Computed values

| crystal | method | remark | G_ads (harmonic), 10 Pa, 200 °C [eV] | G_ads (harmonic), 10 Pa, 300 °C [eV] | G_ads (harmonic), 10 Pa, 400 °C [eV] |
|---|---|---|---|---|---|
| C₂H₂ adsorbate on Rh(100) | r²SCAN+rVV10//rev-vdW-DF2 | the same calculation in rev-vdW-DF2 missed its lab check on binding energies | -2.42 | -2.17 | -1.91 |
| Al(C2H5)2Cp adsorbed on Al-terminated D023-ZrAl3(110) | r²SCAN+rVV10//rev-vdW-DF2 | the same calculation in rev-vdW-DF2 missed its lab check on binding energies; some starts fell apart, so it may be short-lived | -0.08 | 0.22 | 0.52 |
| NiCl₂ adsorbate on Ni₂Al₃(10-11), Al-terminated | RPBE//rev-vdW-DF2 | the same calculation in rev-vdW-DF2 missed its lab check on binding energies | -3.28 | -3.02 | -2.76 |
| AlH(CH₃)I on the θ-CuAl₂(101) surface terminated by Al and Cu | rev-vdW-DF2 | this method missed its lab check on binding energies | -0.29 | -0.02 | 0.25 |